Calculated properties

At the LDA level, SnTaSe4 (space group No. 10) shows a DOS within ~0.2 eV of EF of 0.448 states/eV per atom.
According to WC, GaRhNb2 (110) (space group No. 47) (11.6 Å film) has a DOS within ~0.2 eV of EF of 0.725 states/eV per atom.
At the optB88-vdW level, RhRu2 (001) (space group No. 12) (18.4 Å film) shows a DOS within ~0.2 eV of EF of 1.107 states/eV per atom.
According to PBEsol, substitutional Zn on the Mn site in half-Heusler SnMnAu (25% Zn) has a cell parameter a of 6.266 Å, an average nearest-neighbor distance at the 4-coordinate dopant site of 2.715 Å and a relative change in volume per atom of 0.211 %.
At the PBEsol level, CaMg3Se4 (space group Pm-3m) shows a total (electronic + ionic) dielectric constant of 20.2.
According to PW91, a sheet of MoReS4 (space group Cm) (3 layers) has a DOS within ~0.2 eV of EF of 0.459 states/eV per atom.
According to PBE, theta-tantalum nitride (11-20) (space group No. 187) (4.4 Å film) has a DOS within ~0.2 eV of EF of 1.103 states/eV per atom.
According to r2SCAN, NiMnP (space group No. 189) has a DOS within ~0.4 eV of EF of 0.481 states/eV per atom, an electron spin polarization in an energy window around EF of -3.42 % and a highest spin magnetic moment among all atomic sites of 3.466 μ_B.
According to PBE+D3(BJ), ZrAsBr (space group P3m1) has a formation energy per atom of -1.02 eV per atom.
According to WC, B1 lead selenide (001) (12.4 Å film) has a calculated band gap Eg of 1.01 eV. Experimentally, bulk PbSe (cubic, Fm-3m) has a band gap of 0.28 eV (298 K).
At the rev-vdW-DF2 level, the (100) surface of PdPtGeSi (space group Pmn21) (5.4 Å film) shows a DOS within ~0.2 eV of EF of 0.455 states/eV per atom.
At the MS2 level, CoMnCaP2 (space group No. 119) shows a DOS within ~0.4 eV of EF of 0.469 states/eV per atom.
According to PET-OMAD-S (machine-learned potential), ordered Ba1.5Sr0.5Bi (100) (space group No. 71) (10.6 Å film) has a surface energy γ of 0.30 J m⁻².
According to HSE06@PBE, a sheet of 2H-tungsten ditelluride (space group No. 194) (4 layers) has an electron affinity of 3.39 eV.
According to LDA, the (11-20) surface of PbSnSSe (space group R3m) (4.3 Å film) has a surface energy γ of 0.32 J m⁻².
At the PBEsol level, BiGaNiIr (space group No. 31) shows a formation energy per atom of -0.08 eV per atom.